Computed values

formula; space group; functional; remark; result
tetragonal Al3AgNiCo; I4/mmm, #139; r²SCAN; -; calculated band gap E_g 0.00 eV
tetragonal Al4GaP4As; I-4, #82; r2SCAN+D3(BJ); -; calculated band gap E_g 1.90 eV
tetragonal Au6NiPd; I4/mmm, #139; r²SCAN; -; "lattice parameter along the a axis 4.101 Å; lattice parameter c 15.58 Å; density ρ 17.07 g/cm3; ⟨d_NN⟩ 2.779 Å; shortest Au–neighbor distance in the first coordination shell 2.739 Å; maximum first-shell bond length around gold 2.927 Å"
rhombohedral In4NAs2Sb; R3m, #160; HSE; doubtful: it includes the strain energy of another functional's geometry; E_f 0.00 eV/atom